Computed values

1. ThSnSe (#129), spin-paired calculation: r2SCAN+rVV10 ΔHf -1.43 eV atom⁻¹